First-principles data

Crystal  System  Functional  Remark  Activation barrier from the adsorbed state [eV]  Apparent activation energy relative to the separated reactants [eV]
SiOCH, modeled as methylated amorphous SiO2 with 2.8 Si-CH3 and 1.4 OH per nm²  reaction CoCp(CO)2 → Co(C5H5)(CO)* + CO (CoCp(CO)2 = dicarbonyl(cyclopentadienyl)cobalt), lateral cell area: 1.45 nm²  rev-vdW-DF2//r2SCAN+rVV10  r2SCAN+rVV10 missed its lab check on barriers; one patch of a glass that a learned potential made; the slab may have a lower form  1.91  1.28